With r2SCAN with spin–orbit coupling, we obtain for strontium zirconium selenide in Pnma, no. 62 (remark: The undoped crystal's own electrons and holes change the coefficient by 10 μV/K or more up to 10¹⁸ per cm³ at 600 K and up to 10¹⁹ at 900 K, and the second set's often at heavier doping and lower temperature too. Those values hang on the gap, and on giving electrons and holes the same relaxation time. r2SCAN usually makes a gap too narrow. HSE06 gives these bands a gap of 0.69 eV) a thermopower S (undoped, c direction, 900 K) of -13 μV/K.

With r2SCAN with spin–orbit coupling, we obtain for ordered Cd0.25Zn0.75O in P3m1, no. 156 (remark: The undoped crystal's own electrons and holes change the coefficient by 10 μV/K or more up to 10¹⁸ per cm³ at 600 K and up to 10¹⁹ at 900 K, and the second set's often at heavier doping and lower temperature too. Those values, of which some even have their sign reversed, hang on the gap, and on giving electrons and holes the same relaxation time. r2SCAN usually makes a gap too narrow. HSE06 gives these bands a gap of 1.70 eV) a thermoelectric power of the undoped crystal parallel to the a axis at 300 K of -796 μV/K and a thermopower S (undoped, c direction, 300 K) of -956 μV/K.

With HSE06 with spin–orbit coupling, we obtain for 6R-CaGe2 in R-3m a thermopower S (undoped, c direction, 900 K) of 2 μV/K.

With HSE06 with spin–orbit coupling, we obtain for Ba2Ca2Sb2S in I4/mmm a thermopower S (undoped, c direction, 900 K) of 198 μV/K.

With HSE06 with spin–orbit coupling, we obtain for palladium diphosphide in C2/c, no. 15 a thermopower S (undoped, T = 600 K) of -371 μV/K and a thermopower S (undoped, T = 900 K) of -228 μV/K.

Calculations on scandium sesquiselenide in Fddd, no. 70 with HSE06 with spin–orbit coupling yield a thermopower S (undoped, T = 600 K) of -99 μV/K.

Calculations on BiScS3 (bismuth scandium sulfide) in P21/m, no. 11 with r2SCAN with spin–orbit coupling (remark: The undoped crystal's own electrons and holes change the coefficient by 10 μV/K or more up to 10¹⁸ per cm³ at 900 K, and the second set's often at heavier doping and lower temperature too. Those values hang on the gap, and on giving electrons and holes the same relaxation time. r2SCAN usually makes a gap too narrow. HSE06 gives these bands a gap of 1.39 eV) yield a thermopower S (undoped, T = 900 K) of 9 μV/K.

With HSE06 with spin–orbit coupling, we obtain for LaInTe2 in Amm2 a b-axis Seebeck coefficient α_b (undoped, T = 300 K) of 29 μV/K.

With r2SCAN with spin–orbit coupling, we obtain for AgBaSF in P4/nmm, no. 129 a thermopower S (undoped, T = 900 K) of -488 μV/K.

With r2SCAN with spin–orbit coupling, we obtain for BiRe2O6 in C2/c (remark: The undoped crystal's own electrons and holes change the coefficient by 10 μV/K or more up to 10²¹ per cm³ at 300 K, up to 10²¹ at 600 K and up to 10²¹ at 900 K, and the second set's often at heavier doping and lower temperature too. Those values, of which some even have their sign reversed, hang on the overlap, and on giving electrons and holes the same relaxation time. r2SCAN can close a real gap. HSE06 gives these bands no gap) a 600 K undoped thermopower along the axis of third-highest σ of 7 μV/K.

Calculations on AlZnSbTe in R3m, no. 160 with HSE06 with spin–orbit coupling yield a thermoelectric power of the undoped crystal parallel to the a axis at 900 K of -290 μV/K.

With HSE06 with spin–orbit coupling, we obtain for SnSe3 (tin selenide) in P21/m, no. 11 a thermopower S (undoped, best-conducting direction, 600 K) of -7 μV/K and a thermopower S (undoped, best-conducting direction, 900 K) of -9 μV/K.

Calculations on Ca3Al2Si2 (calcium aluminum silicide) in Immm, no. 71 with r2SCAN with spin–orbit coupling (remark: The undoped crystal's own electrons and holes change the coefficient by 10 μV/K or more up to 10²¹ per cm³ at 300 K, up to 10²¹ at 600 K and up to 10²¹ at 900 K, and the second set's often at heavier doping and lower temperature too. Those values, of which some even have their sign reversed, hang on the overlap, and on giving electrons and holes the same relaxation time. r2SCAN can close a real gap. HSE06 gives these bands no gap) yield a b-axis Seebeck coefficient α_b (undoped, T = 600 K) of 9 μV/K.

Calculations on Mo2CuSbO8 in C2/c, no. 15 with r2SCAN with spin–orbit coupling (remark: The undoped crystal's own electrons and holes change the coefficient by 10 μV/K or more up to 10¹⁹ per cm³ at 600 K and up to 10²⁰ at 900 K, and the second set's often at heavier doping and lower temperature too. Those values, of which some even have their sign reversed, hang on the gap, and on giving electrons and holes the same relaxation time. r2SCAN usually makes a gap too narrow. HSE06 gives these bands a gap of 1.51 eV; The holes are so heavy that they may hop rather than move in bands, which the calculation assumes) yield a 600 K undoped thermopower along the axis of third-highest σ of 51 μV/K and a 900 K undoped thermopower along the axis of third-highest σ of -155 μV/K.

With HSE06 with spin–orbit coupling, we obtain for La3Ge3Cl2 in C2/m, no. 12 a thermopower S (undoped, T = 300 K) of -7 μV/K.

With r2SCAN with spin–orbit coupling, we obtain for lanthanum copper oxyselenide in P4/nmm, no. 129 a thermopower S (undoped, c direction, 900 K) of -284 μV/K.

With HSE06 with spin–orbit coupling, we obtain for Ba2Ca2BiAsO in I4mm a thermopower S (undoped, T = 300 K) of -17 μV/K and a thermopower S (undoped, T = 600 K) of -9 μV/K.

With r2SCAN with spin–orbit coupling, we obtain for WMo2S6 (tungsten molybdenum sulfide) in P3m1, no. 156 (remark: The undoped crystal's own electrons and holes change the coefficient by 10 μV/K or more up to 10¹⁸ per cm³ at 900 K, and the second set's often at heavier doping and lower temperature too. Those values hang on the gap, and on giving electrons and holes the same relaxation time. r2SCAN usually makes a gap too narrow. HSE06 gives these bands a gap of 1.45 eV) a thermopower S (undoped, c direction, 600 K) of 269 μV/K and a thermopower S (undoped, c direction, 900 K) of 161 μV/K.